Calculated properties

compound  space group  case  method  remark  result
Ta2N  P-31m  dissolved Sc, rich limits set by the pure elements or spontaneous vacancies, ignoring other compounds  PBEsol on r2SCAN geometries  the same calculation in r2SCAN missed its lab check  Q (V_Ta mechanism, equilibrium, Ta-rich, from the most stable site) 6.53 eV; N-rich equilibrium activation enthalpy of diffusion via V_Ta, with its most stable site as the zero of energy 4.95 eV
TaC  Fm-3m  Hf impurity, chemical potentials bounded by the elemental phases or spontaneous vacancy formation, competing compounds not considered  r2SCAN meta-GGA  this method missed its lab check  Q (V_Ta mechanism, equilibrium, Ta-rich, from the most stable site) 8.20 eV; C-rich equilibrium activation enthalpy of diffusion via V_Ta, with its most stable site as the zero of energy 7.57 eV
TaN  P-6m2  Ir impurity, chemical potentials bounded by the elemental phases or spontaneous vacancy formation, competing compounds not considered  r2SCAN meta-GGA  this method missed its lab check; may not be converged with the cell's size; this route is in doubt  Q (V_Ta mechanism, equilibrium, Ta-rich, from the most stable site) 5.71 eV; N-rich equilibrium activation enthalpy of diffusion via V_Ta, with its most stable site as the zero of energy 3.05 eV
Ta2C  P-3m1  Sb impurity, chemical potentials bounded by the elemental phases or spontaneous vacancy formation, competing compounds not considered  PBEsol on r2SCAN geometries  the same calculation in r2SCAN missed its lab check  Q (V_Ta mechanism, equilibrium, Ta-rich, from the most stable site) 8.80 eV; C-rich equilibrium activation enthalpy of diffusion via V_Ta, with its most stable site as the zero of energy 7.80 eV